{"formula": "B₂NP", "sg": "P3m1, trigonal", "xc": "LDA", "remark": "without LO-TO splitting", "top zone-centre optical mode [cm^-1]": 981}